First-principles data

r2SCAN+rVV10 predicts that Cs2CoAl4Si2 (space group I4/mmm, #139) has a largest site-resolved magnetic moment of 0.79 μ_B, a μ_0M_s of 0.00 T, a Fermi-level spin polarization magnitude of 0.00 % and an energy by which FM order is favored over the best competing order of -49 meV per magnetic atom.